DFT results

a-Ga2O3, O atom (bonded to 3 Ga; 3.88 Å from the defect) at an O vacancy holding two H (charge +2; as one H on metal and a hydroxyl; the missing O was bonded to 3 Ga; nearest metals Ga at 1.7 Å, Ga at 2.1 Å, Ga at 2.9 Å, Ga at 3.3 Å and Ga at 3.4 Å) / LAK on r2SCAN geometries (remark: such values missed their lab check; a learned potential made the glass) / ¹⁷O QCC (C_Q): 5.10 MHz
amorphous indium gallium zinc oxide with an atomic ratio of In:Ga:Zn = 1:4:1, O atom (bonded to 2 Ga and 1 Zn; 3.32 Å from the defect) at an O vacancy (charge 0; the missing O was bonded to 2 Ga and 1 Zn; nearest metals Ga at 1.5 Å, Ga at 1.6 Å, Zn at 2.7 Å, Ga at 3.0 Å and Ga at 3.5 Å) / HSE06 on r2SCAN geometries (remark: such values missed their lab check; a learned potential made the glass) / ¹⁷O QCC (C_Q): 3.15 MHz
amorphous Ga-Zn-O with Ga:Zn = 5:1, O atom (bonded to 3 Ga; 3.81 Å from the defect) at an O vacancy holding one H (charge -1; as H on metal; the missing O was bonded to 2 Ga and 2 Zn; nearest metals Zn at 1.6 Å, Ga at 1.8 Å, Ga at 2.1 Å, Zn at 2.2 Å and Ga at 3.2 Å) / DFT-r2SCAN (remark: such values missed their lab check; a learned potential made the glass; metals trap two of the electrons) / ¹⁷O QCC (C_Q): 5.64 MHz / asymmetry parameter of the nuclear quadrupole interaction: 0.50
amorphous In-Zn-O with In:Zn = 1:3, O atom (bonded to 1 In and 3 Zn; 3.88 Å from the defect) at interstitial H (charge -1; as a hydroxyl; nearest metals Zn at 2.4 Å, Zn at 2.4 Å, Zn at 2.7 Å, Zn at 2.8 Å and Zn at 2.9 Å) / HSE06 on r2SCAN geometries (remark: such values missed their lab check; a learned potential made the glass; it may ionize in a larger cell; metals trap two of the electrons, and in HSE06 such forms are almost never as stable as charge +1; includes a lasting rearrangement of the glass) / ¹⁷O QCC (C_Q): 1.62 MHz